{"formula": "HfO₄Sn", "sg": "Cmmm, No. 65", "xc": "r2SCAN+rVV10, averaged at 300 K", "average hole effective mass [mₑ]": 1.81}
{"formula": "BiClI₂O₆", "sg": "P3̄, No. 147", "xc": "r2SCAN, averaged at 300 K", "average hole effective mass [mₑ]": 7.23}
{"formula": "huanzalaite (MgO₄W)", "xc": "r2SCAN, averaged at 300 K", "average hole effective mass [mₑ]": 3.53}
{"formula": "B₂O₆PbTe", "sg": "R3̄, No. 148", "xc": "r2SCAN+rVV10, averaged at 300 K", "average hole effective mass [mₑ]": 0.85}
{"formula": "olivine GeInLiO₄", "xc": "r2SCAN+rVV10, averaged at 300 K", "average hole effective mass [mₑ]": 2.33}
{"formula": "TlSnF3", "sg": "R3c", "xc": "r2SCAN, averaged at 300 K", "average hole effective mass [mₑ]": 2.42}
{"formula": "rosiaite-type O₆PbSb₂", "xc": "a calculation of effective masses (r2SCAN on HSE06+D3's structure, without spin-orbit coupling)", "average hole effective mass [mₑ]": 0.72, "electron density-of-states effective mass [mₑ]": 0.44, "lightest principal electron mass [mₑ]": 0.39, "electron effective mass in the heaviest direction [mₑ]": 0.61, "CB to CB+1 separation ΔE at the CBM k-point [eV]": 3.04, "hole DOS mass [mₑ]": 1.14}
{"formula": "BiF₆Rb", "sg": "R3̄, No. 148", "xc": "r2SCAN+rVV10, averaged at 300 K", "average hole effective mass [mₑ]": 11.84}